Simulation summary

With DFT-PBEsol, we obtain for cubic Ir<sub>3</sub>Ge<sub>7</sub> [Im-3m] (+0.5% axial strain in the [001] direction) a volume of 16 Å³/atom.

Calculations on hexagonal NaLiHg [P-6m2] with SevenNet-0 (machine-learned potential) yield a bulk modulus of 13 GPa.

Calculations on orthorhombic Pb<sub>2</sub>Si<sub>2</sub>CGe<sub>3</sub> [Cmm2] with DFT (r2SCAN) yield a density of states within about 0.4 eV of the Fermi level of 0.064 states/eV per atom.

With rev-vdW-DF2, we obtain for hexagonal rhenium ditelluride [P6<sub>3</sub>/mmc] a density of 9.375 g/cm³, a mean distance to the nearest neighbour of 2.702 Å, a lattice constant a of 3.680 Å, a lattice constant c of 13.33 Å and a shortest distance from Re to another atom of 2.702 Å. Measurements on ReTe2 (orthorhombic, Pbca) find a density of 9.712 g/cm³ (X-ray density).

Calculations on monoclinic SnC<sub>3</sub>O<sub>8</sub> [C2] with DFT (r2SCAN) yield a formation energy of -1.1 eV/atom.

Calculations on orthorhombic CsPtNiF<sub>5</sub> [Imma] with PBE+U yield a volume of 17 Å³/atom.

With DFT-PBE, we obtain for ScGaBi2O6 [R3] (+1.6% uniaxial strain along [11-20], other dimensions held) a mean distance to the nearest neighbour of 2.075 Å, a shortest distance from Sc to its first shell of neighbours of 2.058 Å and a longest distance from Sc to its first shell of neighbours of 2.242 Å.

Calculations on a 2D sheet of ordered PbS<sub>0.5</sub>Se<sub>0.5</sub> with DFT-PBE (remark: doubtful) yield a mean electron effective mass of 0.14 m_e.

With DFT-PBE, we obtain for orthorhombic InS [Pnnm] a calculated band gap of 1.0 eV. Experiment gives it a band gap of 1.9 eV (orthorhombic).

With DFT-PBEsol, we obtain for orthorhombic ordered Rb<sub>0.5</sub>K<sub>0.5</sub>CuO<sub>2</sub> [Amm2] (-1.6% biaxial strain parallel to (001)) a calculated band gap of 0.8 eV.

Calculations on orthorhombic CuSnAlAs<sub>2</sub> [Pmmm] with DFT (r2SCAN) yield a lowest optical phonon at the zone centre (negative if imaginary) of -40.92 cm⁻¹.

With DFT (LDA), we obtain for Ni4GeSi3 [Pm] (on the lattice of Pt4GeSi3) a density of states within about 0.2 eV of the Fermi level of 0.362 states/eV per atom.

Calculations on orthorhombic Ba<sub>3</sub>Mn<sub>4</sub>Bi<sub>6</sub>Sb<sub>2</sub> [Pbam] with DFT-PBE yield a lattice constant a of 10.38 Å, a lattice constant b of 22.42 Å and a lattice constant c of 4.122 Å.

With DFT-PBEsol, we obtain for trigonal GaAlNP [P3m1] (-1% axial strain in the [11-20] direction) a lattice constant a of 3.503 Å, a lattice constant c of 5.824 Å, a density of 3.829 g/cm³, a mean distance to the nearest neighbour of 2.031 Å, a shortest distance from Ga to its first shell of neighbours of 2.087 Å and a longest distance from Ga to its first shell of neighbours of 2.336 Å.

Calculations on monoclinic ordered PbS<sub>0.5</sub>Te<sub>0.5</sub> [C2/m] (R-3m-type ordering) with DFT-PBEsol yield a volume of 29 Å³/atom.

With DFT-PBE, we obtain for tetragonal CeTi<sub>2</sub>Ge<sub>2</sub>Sb [P4mm] a volume of 22 Å³/atom.